Simulation summary

crystal; symmetry; system; method; remark; result
reaction of HF with SiF3–OSiH3 (model compound for SiO2) that cleaves the Si–O linkage in aqueous solution; -; 4 further explicit waters, etchant at 1 mol/L, associative path; LC-ωPBE-D3(BJ)/SMD//B3LYP-D4; this method missed its lab check; "Gibbs free energy barrier at 25 °C (largest rise from the reactants or any preceding minimum) 27.9 kJ mol⁻¹; decadic logarithm of the Eyring–Polanyi rate per bond in s⁻¹ at 25 °C with etchant at 1 mol dm⁻³ 7.9"
SiO2 (amorphous, free surface OH: 1.4 nm⁻²); -; "etch step (*O)2SiF2 + HF(g) + HF(g) → (*O)SiF3 + *OH + HF(g) (HF breaking the Si-O back bond, with a second HF as the proton's relay; once the site has reacted with 1 HF), at the Si that starts bonded to F at 1.58, F at 1.58, O at 1.59 and O at 1.61 Å, whose 1.59 Å bond breaks, 1.45 nm² cell"; r2SCAN+rVV10; "one patch of a glass that a learned potential made; one site of one small amorphous model; other bonds change too; the surface is metastable, as it has a lower form"; "zero-point energy correction to the barrier relative to the adsorbed reactant -0.09 eV; change in zero-point energy from the separated reactants to the transition state 0.07 eV"
NH2/NH-terminated β-Si3N4(0001) with 6.0 NH2 nm⁻² and 6.0 NH nm⁻²; -; "C atom (in a molecule with no bond to the surface; bonded to 3 H and C; one of 2 alike) of intact adsorbed Ru(EtCp)2, coverage 0.67 per nm²"; r2SCAN+rVV10; -; "C–H bond length 1.09 Å; C-C bond distance 1.53 Å; height relative to the topmost heavy atom of the surface before adsorption 2.9 Å"
tetragonal (P42/nmc) Hf0.5Zr0.5O2 with Sn on 6.25% of the cation sites; -; clamped to the polar phase's (001) plane at 0% biaxial strain, in its own lowest orientation, one quasi-random Hf15Zr15Sn2O64 cell; HSE06 on r2SCAN+rVV10 geometries; not checked against measurements; "E_HOMO − E_HOMO(polar Pca2_1 film), anion-aligned -0.15 eV; CBM position referenced to the CBM of the polar Pca21 film, using anion alignment 0.25 eV"
amorphous SiOₓ with x = 1.5 (modelled as Si44O66); -; reaction Si-O + H2 → Si-H + H-O of one molecule with one Si-O bond, at one 1.66 Å bond picked for a low transition state, with the attacked Si bonded to 2 O and 2 Si, and the leaving O to 2 Si at an angle of 147° to the bond; r2SCAN+rVV10; "not checked against measurements; the glass is a bond-switching model"; ΔE(free molecule + empty glass → pre-reaction complex) -0.14 eV
indium gallium zinc oxide; R3m, rhombohedral; point defect Ge_In, ordered model, charge +1; r2SCAN + T-matrix; "not checked against measurements; the defect's scattering is probably a little low; a charged defect's resonance can depend on the cell's size; the real, disordered material conducts heat much less well"; frequency of the lowest phonon-scattering resonance, sharp or broad, determined from scattering phase shifts 2.6 THz
otherwise hydrogen-covered silicon (110) face; -; "band of the Si-Si stretch of SiH2 bonded to two Si (mixed with the Si-Si stretch of SiH3 bonded to Si; motion of the slab's own bonds; one mode per cell) at the reacting site after the step Si2H6(g) → Si2H5* + H* (at two bonded surface atoms (bare Si and bare Si)), 1.3 nm² cell"; r2SCAN+rVV10; the product may have lower forms; portion of the band attributable to the stated motion 47 %
a 6-layer stack of WSe2 in AbA BcB AbA BcB CaC AbA stacking; -; sites lettered from the bottom, anions in capitals; r2SCAN+rVV10; not checked against measurements; "ΔV (electrostatic potential averaged over atomic sites, layer 5 − layer 4, counted from the bottom) -49.2 mV; interlayer electron transfer from layer 4 up to layer 5 1.45 ×10¹² cm⁻²; ΔV (electrostatic potential averaged over atomic sites, layer 6 − layer 5, counted from the bottom) -54.7 mV; interlayer electron transfer from layer 5 up to layer 6 1.49 ×10¹² cm⁻²"
single Sb adatom on the bare Ti termination of TiN(111); -; -; RPBE; "the same calculation in r2SCAN+rVV10 missed its lab check on barriers; the program warned about an electronic state; the slab's magnetism may be an artefact"; minimum activation energy for surface diffusion by hopping 0.093 eV
bixbyite In2O3(111) hydroxylated to 3.4 bridging OH groups per nm²; -; "band of the In-O stretch of O bonded to In and Mo (mixed with the Mo-Cl stretch of Cl bonded to Mo; one mode per cell) at the reacting site after the step O-H* + MoO2Cl2 → O-MoO2Cl* + HCl, 1.8 nm² cell"; rev-vdW-DF2; "not checked against measurements; the product may have lower forms"; I_IR per cell (E ⊥ surface) 5.6 km/mol
hydroxyl-covered monoclinic ZrO2(001) with 7.5 bridged OH groups per nm²; -; band of the Mo-O stretch of O bonded to Mo (one mode per cell) at the reacting site after the step O-H* + MoO2Cl2 → O-MoO2Cl* + HCl, 1.1 nm² cell; PBEsol; "not checked against measurements; the product may have lower forms; rough, from few k-points"; IR intensity per cell summed over both in-plane directions 54 km/mol
vacant O site near the boundary between Al2O3 and In0.5Ga0.5As(110); -; 0.8 Å into the amorphous Al2O3 from interface 2, the lower (110) face of In0.5Ga0.5As against Al2O3, at a site bonded to 2 Al + 1 Ga; HSE06; one site in one model; "M_tot (spin) for charge state 0 0.00 μ_B; shortest distance between neighbouring atoms across the vacancy, Al-Ga, charge state 0 2.58 Å"
Al7BN8; Cm, monoclinic; point defect Pd_i, an ordered alloy, with the pure elements as reservoirs; HSE06; "a lower state may be missing; a hybrid suits this metal reservoir poorly; not checked against measurements"; "E_form (E_F at midgap) 2.87 eV; stable charge state q at midgap E_F 0.00 e; formation energy E_f of the defect with charge +4 for a Fermi level at the top of the valence band 0.43 eV; formation energy E_f of the defect with charge +2 for a Fermi level at the top of the valence band 0.68 eV; formation energy E_f of the defect with charge +1 for a Fermi level at the top of the valence band 1.39 eV; formation energy E_f of the defect with charge 0 for a Fermi level at the top of the valence band 2.87 eV"
O* on EtCp-precovered Mo(110) (2.3 EtCp/nm²); -; 1.75 nm² cell; rev-vdW-DF2; -; "Bader charge on the adsorbate (net) -1.10 e; adsorbate-induced work function change 0.05 eV; maximum harmonic vibrational wavenumber of the adsorbate 509 cm^-1"
gaseous TaCl2; -; name: tantalum dichloride; binary-encounter-Bethe (BEB) theory on G0W0 levels//ωB97X-D3(BJ); "not checked against measurements; a ground state's spin is unsure"; "total electron-impact ionization cross section at 70 eV 12.5 Å²; total electron-impact ionization cross section at 100 eV 11.8 Å²; total electron-impact ionization cross section at 200 eV 9.03 Å²; total electron-impact ionization cross section at 500 eV 5.15 Å²; total electron-impact ionization cross section at 1000 eV 3.09 Å²"
the reaction CH3N(CH2)CH2CH2N* → CH2N(CH2)CH2CH2N* + H* on Al-terminated Ni2Al3(10-11); -; -; optB88-vdW//rev-vdW-DF2; not checked against measurements; reaction energy with each species adsorbed separately -0.23 eV
4H-SiC(11-20) that is otherwise covered with H; -; reaction H(g) + F* → HF(g) (abstraction by a radical) at a surface Si atom, a neighbouring C bears H, 1.07 nm² cell; HSE06-D3(BJ)//r2SCAN+rVV10; "r2SCAN+rVV10 missed its lab check on barriers; a barrierless path may exist; a lower path may exist"; "activation energy with respect to the adsorbed reactant 1.67 eV; E_TS − E(separated reactants) 1.64 eV; reverse barrier height with respect to the products in their adsorbed state 1.26 eV; E_a,overall incl. desorption (largest energy increase from any state to a later one) 1.67 eV"
the reaction SiFCH3* → SiCH3* + F* on Si-terminated ZrSi2(021) (axes c < a < b); -; -; r2SCAN+rVV10//rev-vdW-DF2; "the same calculation in rev-vdW-DF2 missed its lab check; the barrier may be too low, as DFT didn't follow the whole path"; forward activation barrier from the adsorbed reactant 0.65 eV
a bilayer of ZrSSe (S-Zr-Se from the bottom) on SnS2 midway between AbC AbC and AbC BcA stacking; -; sites lettered from the bottom, anions in capitals, strained to a common lattice; HSE06-D3(BJ) on r2SCAN+rVV10 geometries; "not checked against measurements; sensitive to the layer spacing, which this method didn't relax"; E − E(AbC AbC) 32.97 meV per unit cell
CdF2 surface with (111) orientation; -; reaction CdI* + F* + HI(g) → CdI2* + HF(g) at a top Cd atom (originally bonded to 7 F), 1.50 nm² cell; HSE06-D3(BJ)//r2SCAN+rVV10; "not checked against measurements; a state may be metastable"; energy change on ligand uptake -1.35 eV
rhombohedral LaAlO3; R-3c; N on O's site, charge +3, C1 symmetry, local vibrational mode: the highest of 3 found about its light atoms; PBEsol at r2SCAN's lattice; its lab check passed, but had no case like this; harmonic vibrational frequency 899 cm^-1
tungsten carbide; P-6m2, hexagonal; bismuth diffusion via vacancies, on W's site, paired with a vacancy of W; RPBE on r2SCAN geometries; the same calculation in r2SCAN missed its lab check; activation energy of diffusion at a fixed vacancy concentration 3.12 eV
the gas-phase ion-pair formation e⁻ + c-C4H3F5 → C4H3F4⁺ (SMILES F[C]1CC(F)C1(F)F) + F⁻ + e⁻; -; parent molecule: 1,1,2,2,3-pentafluorocyclobutane; CCSD(T)//ωB97X-D3(BJ); not checked against measurements; thermodynamic threshold energy at 0 K 10.33 eV
slab of Si0.5Ge0.5(100)-(2×1) with one Cl at each end of every surface dimer; -; one impact of a neutral 15 eV Ar atom, incident along the normal, aimed at a point 0.1 Å from the highest atom, which is Cl, on a line that passes 0.10 Å from Cl 2.0 Å above the top and 0.75 Å from Ge at the top, slab at 0 K, depths below the host's highest atom, negative above it; r2SCAN molecular dynamics; one trajectory, not a mean; nearest-neighbor distance d_NN of the projectile at 81 fs 3.81 Å